At the PBEsol on r2SCAN geometries level, amorphous Ni50Ta50 with one Ni atom replaced by Y (arithmetic mean over sites) (remark: not checked against measurements; a learned potential made the glass; only 1 site gave a value; sites were chosen for an easy hop of the host's atom) shows an activation barrier for a jump into an adjacent vacant Ni site of 0.19 eV.